Calculated properties

IrCu (R-3m), (0001) surface by the study of adsorption in HSE06+D4 (starting from r2SCAN's structures) → adsorption energy of H by HSE06+D4 -0.49 eV, adsorption energy of CO by HSE06+D4 -1.13 eV, adsorption energy of H less that of CO by HSE06+D4 0.64 eV
WMg3N4 (I-43m), (100) surface plane, slab: large by the study of adsorption in HSE06+D4 (starting from r2SCAN's structures) → adsorption energy of H by HSE06+D4 0.02 eV
MoTaHf2C4 (R-3m), (01-114) surface plane by the study of adsorption in HSE06+D4 (starting from r2SCAN's structures) → adsorption energy of H by HSE06+D4 -1.19 eV
MoMg3N4 (I-43m), (100) surface plane, slab: large by the study of adsorption in HSE06+D4 (starting from r2SCAN's structures) → adsorption energy of H by HSE06+D4 -0.75 eV
Ni3In2Sb (Immm), (010) surface by the study of adsorption in HSE06+D4 (starting from r2SCAN's structures) → adsorption energy of H by HSE06+D4 -0.83 eV, adsorption energy of S by HSE06+D4 -1.53 eV, adsorption energy of H less that of S by HSE06+D4 0.70 eV
Zn5Rh6V (Cmmm), (010) surface plane by the study of adsorption in HSE06+D4 (starting from r2SCAN's structures) → adsorption energy of H by HSE06+D4 -0.74 eV, adsorption energy of CO by HSE06+D4 -2.10 eV, adsorption energy of H less that of CO by HSE06+D4 1.36 eV
Ba3GaSe5 (P-1), (010) surface, slab: large by the study of adsorption in HSE06+D4 (starting from r2SCAN+rVV10's structures) → adsorption energy of H by HSE06+D4 0.76 eV
Al3CuNi (I4mm), (105) surface plane by the study of adsorption in HSE06+D4 (starting from r2SCAN's structures) (remark: on one of two sides that nearly tie) → adsorption energy of H by HSE06+D4 -0.27 eV
Al2Ni3Li (P-3m1), (01-12) surface plane by the study of adsorption in HSE06+D4 (starting from r2SCAN's structures) → adsorption energy of H by HSE06+D4 -0.97 eV, adsorption energy of N by HSE06+D4 -0.72 eV, adsorption energy of H less that of N by HSE06+D4 -0.24 eV
Sr4TcO6 (R-3c), (11-20) surface, slab: large by the study of adsorption in HSE06+D4 (starting from r2SCAN's structures) → adsorption energy of H by HSE06+D4 0.05 eV
ZnNb4S8 (P63mc), (0001) surface by the study of adsorption in HSE06+D4 (starting from r2SCAN's structures) → adsorption energy of H by HSE06+D4 -0.41 eV
Ge20Si3 (Pm-3n), (210) surface plane, slab: large by the study of adsorption in HSE06+D4 (starting from r2SCAN's structures) (remark: at this coverage) → adsorption energy of H by HSE06+D4 -0.66 eV